With r²SCAN, we obtain for K₈Tl₁₁ [R3̄c] a DOS at the Fermi level (SOC included) of 0.46 per eV per atom.
Calculations on Ca₂NpO₅ [C2/c] with r2SCAN+U yield an E_f of -3.26 eV atom⁻¹.